First-principles data

Heusler GaPd2Li [Fm-3m, no. 225] by r2SCAN → enthalpy of formation -0.70 eV/atom
C49 ZrSi2 by r²SCAN+rVV10 → enthalpy of formation -0.68 eV/atom; vs observed: formation enthalpy -162 kJ/mol